Calculated properties

Within HSE06, a selenium atom occupying an arsenic lattice site paired with a vacant arsenic site in GaAs (gallium monoarsenide) (total magnetic moment 1 μB for q = -1 and 0 μB for q = -2, metastable configuration at q = -1) (remark: one charge is never the lowest (negative U); the same atoms are lower as another defect; it has rearranged away from the named sites; such values missed their lab check) is found to have an emission linewidth at 0 K for electron capture by the -1 charge state of 0.15 eV and a luminescence band width at 0 K for capture of a hole by the defect with charge -2 of 0.09 eV.
Within r²SCAN, a zirconium self-interstitial in monoclinic zirconium(IV) oxide (spin magnetic moments of 1 and 0 μB in charge states +3 and +2, respectively) (remark: the host also self-traps holes; such values missed their lab check) is found to have a luminescence band width at 0 K for capture of a hole by the defect with charge +2 of 0.45 eV.
An osmium atom occupying a gallium lattice site in monoclinic gallium sesquioxide (6-fold O-coordinated Ga site, mean distance 2.00 Å, total magnetic moment 3 μB for q = +2 and 2 μB for q = +1) was studied in DD-r²SCAN (remark: the host also self-traps holes; such values missed their lab check), where its luminescence band width at 0 K for capture of a hole by the defect with charge +1 equals 0.54 eV.
A tin substitutional paired with a single vacancy in diamond (carbon) (spin magnetic moments of 1 and 0 μB in charge states -1 and -2, respectively) was studied in r²SCAN (remark: such values missed their lab check), where its emission linewidth at 0 K for electron capture by the -1 charge state equals 0.12 eV and its luminescence band width at 0 K for capture of a hole by the defect with charge -2 equals 0.10 eV.
A titanium atom occupying a hafnium lattice site paired with an interstitial hydrogen atom in monoclinic hafnium(IV) oxide in No. 14 (total magnetic moment 1 μB for q = 0 and 0 μB for q = -1, metastable configuration at q = 0) was studied in HSE06 (remark: one charge is never the lowest (negative U); a lower electronic state was found; one vibration describes it poorly; the host also self-traps holes; such values missed their lab check), where its luminescence band width at 0 K for capture of a hole by the defect with charge -1 equals 0.54 eV.
A vacant oxygen site paired with an interstitial hydrogen atom in ordered Hf0.5Zr0.5O2 in No. 7 (on the O sublattice with 1 Hf and 2 Zr neighbours, average bond length 2.11 Å, total magnetization 1 μB for q = -2 and 0 μB for q = -3) was studied in HISS (remark: a lower electronic state was found; the host also self-traps holes; such values missed their lab check), where its luminescence band width at 0 K for capture of a hole by the defect with charge -3 equals 0.46 eV.
Within HISS, an aluminum substitutional paired with a tin substitutional in Si (elemental silicon) (spin magnetic moments of 1 and 0 μB in charge states 0 and -1, respectively) (remark: the pair isn't bound at some charges; such values missed their lab check) is found to have an emission linewidth at 0 K for electron capture by the 0 charge state of 0.18 eV.
C on O's site in alpha-Al2O3 in R-3c (net spin 0 μB at charge +4 and 1 μB at charge +3) was studied in r²SCAN (remark: it has rearranged away from the named sites; the same atoms are lower as another defect; an unsure charge correction; such values missed their lab check), where its emission linewidth at 0 K for electron capture by the +4 charge state equals 0.86 eV.
A scandium atom occupying a silicon lattice site paired with a vacant silicon site in 4H-carborundum (on two quasi-cubic Si lattice sites, total spin moment 1 μB in the 0 charge state and 2 μB in the -1 charge state) was studied in r²SCAN (remark: the same atoms are lower as another defect; the spin is unsure; may be a broken-symmetry spin state; such values missed their lab check), where its emission linewidth at 0 K for electron capture by the 0 charge state equals 0.34 eV.
Within r²SCAN, a silver atom occupying a silicon lattice site in alpha-quartz silicon(IV) oxide (spin magnetic moments of 1 and 0 μB in charge states 0 and -1, respectively) (remark: a lower electronic state was found; such values missed their lab check) is found to have an emission linewidth at 0 K for electron capture by the 0 charge state of 0.49 eV and a luminescence band width at 0 K for capture of a hole by the defect with charge -1 of 0.50 eV.
W on In's site in zinc-blende InP in F-43m (net spin 2 μB at charge +1 and 1 μB at charge 0) was studied in r²SCAN (remark: such values missed their lab check), where its luminescence band width at 0 K for capture of a hole by the defect with charge 0 equals 0.11 eV.